According to rev-vdW-DF2, cleavage of hydrogen from surface-bound CH$_3$CH$_2$CH$_2$, with CH$_3$CH$_2$CH and H both staying adsorbed, on RuAl(100) terminated by aluminum has a stretched C-H bond length in the TS geometry (bond breaking) of 1.55 Å, a modulus of the imaginary harmonic frequency of the transition structure on a rigid slab of 1253 1/cm, a q$_{Bader}$(ads) at the TS of -1.25 e and a ZPE correction to the forward barrier of -0.19 eV.

According to rev-vdW-DF2, the step with initial state CH* and final state C* + H* on Ni (111) has a stretched C-H bond length in the TS geometry (bond breaking) of 1.73 Å, a modulus of the imaginary harmonic frequency of the transition structure on a rigid slab of 822 1/cm, a q$_{Bader}$(ads) at the TS of -0.49 e and a ZPE correction to the forward barrier of -0.13 eV.

At the rev-vdW-DF2 level, the bond scission of adsorbed CH$_3$OH that gives CH$_2$OH* and H* on ruthenium (0001) shows a stretched C-H bond length in the TS geometry (bond breaking) of 1.50 Å, a modulus of the imaginary harmonic frequency of the transition structure on a rigid slab of 958 1/cm, a q$_{Bader}$(ads) at the TS of -0.12 e and a ZPE correction to the forward barrier of -0.17 eV.

According to rev-vdW-DF2, the reaction Ti(CH3CH(CH2)CH3)(CH3)Cl2* → Ti(CH3C(CH2)CH3)(CH3)Cl2* + H* on Al-terminated γ-TiAl(110) (remark: further bonds break past the saddle) has a stretched C-H bond length in the TS geometry (bond breaking) of 1.53 Å, a modulus of the imaginary harmonic frequency of the transition structure on a rigid slab of 490 1/cm, a q$_{Bader}$(ads) at the TS of -1.52 e and a ZPE correction to the forward barrier of -0.13 eV.

According to rev-vdW-DF2, the reaction CH3CH* → CH2CH* + H* on Mo(321) has a stretched C-H bond length in the TS geometry (bond breaking) of 1.49 Å, a modulus of the imaginary harmonic frequency of the transition structure on a rigid slab of 877 1/cm, a q$_{Bader}$(ads) at the TS of -0.77 e and a ZPE correction to the forward barrier of -0.09 eV.

According to rev-vdW-DF2, CH₃C(CH)N* + O* → CH₃C(C)N* + OH* on Co(0001) has a stretched C-H bond length in the TS geometry (bond breaking) of 1.47 Å, a H–O distance in the transition state, forming bond of 1.25 Å, a modulus of the imaginary harmonic frequency of the transition structure on a rigid slab of 1589 1/cm, a q$_{Bader}$(ads) at the TS of -1.75 e and a ZPE correction to the forward barrier of -0.14 eV.

At the rev-vdW-DF2 level, the bond scission of adsorbed CH$_3$CHO that gives CH$_3$CO* and H* on rhodium (111) (remark: the saddle is mainly another motion than the bond's breaking) shows a stretched C-H bond length in the TS geometry (bond breaking) of 1.16 Å, a modulus of the imaginary harmonic frequency of the transition structure on a rigid slab of 239 1/cm, a q$_{Bader}$(ads) at the TS of -0.27 e and a ZPE correction to the forward barrier of -0.07 eV.

According to rev-vdW-DF2, the reaction Ir(hfac)(CO)2* + O* → Ir(CF3C(O)CC(CF3)O)(CO)2* + OH* on Ir(211) (hfac: hexafluoroacetylacetonate) has a stretched C-H bond length in the TS geometry (bond breaking) of 1.33 Å, a H–O distance in the transition state, forming bond of 1.30 Å, a modulus of the imaginary harmonic frequency of the transition structure on a rigid slab of 1375 1/cm, a q$_{Bader}$(ads) at the TS of -1.16 e and a ZPE correction to the forward barrier of -0.12 eV.